Computed values

When Mg2Zn3S2Te3 in R3m (-3% uniaxial strain along [1-100], other dimensions held) is calculated with DFT-HSE06, the mean distance to the nearest neighbour is 2.476 Å, the shortest distance from S to its first shell of neighbours is 2.332 Å and the longest distance from S to its first shell of neighbours is 2.495 Å.

We ran RPA@PBEsol on Ti₃Si in No. 225 (remark: doubtful: it includes the strain energy of another functional's geometry) and found that its formation energy is -0.27 eV/atom.

We ran PET-MAD-S 1.6 (machine-learned potential) on CaLaLiSSe₂ in No. 63 (remark: without LO-TO splitting) and found that its highest zone-center phonon is 417 cm-1.

When CaGaNO in No. 29 is calculated with HSE12, the calculated band gap is 3.47 eV.

We ran DFT-PBEsol on Ag₂InAsS₄ in No. 42 (remark: doubtful: the cells may differ in a second way, such as a distortion that only some of them made, so their differences needn't come from the stated change) and found that its energy relative to the I-4 order is -14.08 meV/atom.

We ran DFT-HSE06 on YAlPAs in Cm and found that its onset of strong absorption (10 per μm) is 2.055 eV, its reflectance at 589 nm is 37.58 %, its refractive index at 589 nm is 4.080, its extinction coefficient at 589 nm is 0.581, its refractive index at 193 nm is 1.806 and its extinction coefficient at 193 nm is 2.319.

When CsHSb2MoO9 in P21/c is calculated with DFT-r2SCAN, the density is 4.502 g/cm³, the mean distance to the nearest neighbour is 1.814 Å, the lattice constant a is 6.343 Å, the lattice constant b is 15.41 Å, the lattice constant c is 9.335 Å and the β of the conventional cell is 93.10 °.

When NaBeAs in No. 194 (biaxially strained by +1% in the (101̄0) plane) is calculated with DFT-r2SCAN, the energy relative to the unstrained cell is 1.315 meV/atom and the mean in-plane stress, positive in tension is 1.107 GPa.

When NaLi₂AcBi₂ in No. 164 (fixed NaLi₂AcSb₂ cell) is calculated with mBEEF, the calculated band gap is 0.27 eV.

When Pb4CdS4Se in R3m is calculated with MACE-MPA-0 (machine-learned potential), the lowest optical phonon at the zone centre (negative if imaginary) is 26.32 cm⁻¹.

When InGaSe2 in P4/mmm is calculated with PET-OMat-S (machine-learned potential), the shear modulus (Hill average) is 16.98 GPa, the Young's modulus (Hill average) is 46.05 GPa, the elastic constant C11 is 79.64 GPa, the elastic constant C12 is 33.98 GPa, the elastic constant C13 is 45.60 GPa and the elastic constant C33 is 69.39 GPa.

We ran DFT-PBEsol on ScWB₂ in No. 38 and found that its density of states within about 0.2 eV of the Fermi level is 0.344 states/eV per atom.

When NaBiHf₂O₆ in No. 12 (fixed NaBiTi₂O₆ cell) is calculated with DFT-HSE06, the calculated band gap is 3.98 eV.

We ran DFT-r2SCAN on C40 TiSi2 in P6222 (+1.5% uniaxial strain along [1-100], other dimensions held) and found that its density of states within about 0.2 eV of the Fermi level is 0.375 states/eV per atom, its energy relative to the unstrained cell is 3.207 meV/atom and its uniaxial stress, positive in tension is 4.732 GPa.

We ran DFT-r2SCAN on C2GeSi in R3m and found that its density of states within about 0.2 eV of the Fermi level is 0.194 states/eV per atom.

When Au₂CoSn in No. 216 is calculated with DFT-r2SCAN, the magnetic moment is 0.49 μB/atom.

We ran DFT-r2SCAN on RbKNaAs in No. 186 and found that its elastic constant C13 is 9.09 GPa, its elastic constant C33 is 22.92 GPa, its elastic constant C44 is 9.15 GPa, its Poisson's ratio (Hill average) is 0.242, its longitudinal speed of sound in a polycrystal is 3.316 km/s and its transverse speed of sound in a polycrystal is 1.933 km/s.

When InSbSSe₂ in No. 156 (under uniaxial strain of +1% in the [112̄0] direction) is calculated with DFT (LDA), the onset of strong absorption (10 per μm) is 1.502 eV, the reflectance at 589 nm is 43.79 %, the refractive index at 589 nm is 3.939, the extinction coefficient at 589 nm is 1.907, the refractive index at 193 nm is 1.180 and the extinction coefficient at 193 nm is 1.579.

We ran DFT-r2SCAN on TiPdPt₆ in No. 12 and found that its density of states within about 0.2 eV of the Fermi level is 0.972 states/eV per atom.

When Ca₂CoO₃ in No. 12 is calculated with DFT (LDA) (remark: not the ground state), the largest spin moment on one atom is 2.385 μB.

When HgSnSTe in No. 123 is calculated with PET-MAD-S 1.6 (machine-learned potential), the volume is 27.0 Å³/atom.

We ran PET-MAD-S 1.6+D3(BJ) (machine-learned potential) on C₄F₁₂O₅Sb₂ in No. 15 (4 GPa) and found that its lowest optical phonon at the zone centre (negative if imaginary) is 42.61 cm⁻¹.

We ran DFT (LDA) on Sc₄AuCu₂Zn in No. 166 and found that its calculated band gap is 0.00 eV.

We ran B3LYP on Be₂Mg₃Se₂Te₃ in No. 160 (biaxially strained by -2% in the (0001) plane) and found that its calculated smallest direct gap is 2.639 eV.